Calculations on C15 V₂Zr (space group Fd3̄m) (-1% biaxial strain in the (110) plane) with AM05 yield a theoretical band gap of 0.0 eV. In experiments on unstrained V2Zr (Fd-3m), the band gap is 0 eV (a metal, no gap).